* Ca<sub>3</sub>Mg<sub>3</sub>In<sub>2</sub>Ga, (10-10) thin film, ~14 Å thick, indexed on the ordered crystal's axes: GAM (remark: doubtful) density of electronic states g(E) within roughly 0.2 eV on either side of the Fermi level 0.608 states/eV per atom
* ScNiAl4 in P21/m, (110) surface, 11.4 Å film: HSE density of electronic states g(E) within roughly 0.2 eV on either side of the Fermi level 0.342 states/eV per atom